Pb4Hf2ZrSnO12 (Amm2) | SevenNet-0 (machine-learned potential) | frequency of the highest optical mode at Γ in the computed cell 781.2 cm⁻¹
Al₅GaN₆ (P31m), neutral gallium antisite on the aluminum site (Ga_Al) (site 1 of 2), 36-site supercell | HSE06@PBE | calculated largest gap near EF 5.029 eV | calculated E_LUMO − E_HOMO 5.029 eV
GeN₈Si₂Sn₃ (Pm) | PET-OMAD-S (machine-learned potential) | enthalpy of formation -0.27 eV per atom
TaNb2VP4 (Cm) | PBEsol | ρ 7.549 g/cm3 | avg. NN distance rNN 2.447 angstrom | a 11.57 angstrom | lattice parameter b 3.290 angstrom | length of lattice vector c 6.525 angstrom | interaxial angle β in the conventional cell 106.3 °
Mo3WSi8 (Immm), (010) surface, 3.9 Å film | PBE | electron work function 4.46 eV
(110)-oriented Pb₂SSe surface (P4/mmm), thickness t = 9.2 Å | MACE-MPA-0 (machine-learned potential) | E_surf 0.22 J/m^2
Ti2Sn2MoSe10 (C2) | rev-vdW-DF2 | average interlayer spacing 5.902 angstrom
(010)-oriented CsInTe₃ surface (P2₁/c), thickness t = 13.3 Å | PBEsol | E_surf 0.10 J/m^2